Calculations on the reaction H2(g) + CH3* → H* + CH4(g) (exchange with a surface group; the molecule's H atom bonds to the surface group's C atom, and the rest of the molecule stays on the surface) at a surface Ga atom on otherwise pristine GaP(001)-2×4 in the mixed-dimer model (neighbouring P capped by H, 2.36 nm² simulation cell) with transition-state theory on r²SCAN+rVV10 (remark: not checked against measurements) yield a log10 of the rate of crossing the barrier in s⁻¹ (from the gas at 1 Torr, per free site, 400 °C) of -8.7, a log10 of the rate of crossing the barrier in s⁻¹ (from the gas at 1 Torr, per free site, 550 °C) of -6.4 and a log10 of the rate of crossing the barrier in s⁻¹ (from the gas at 1 Torr, per free site, 700 °C) of -4.8.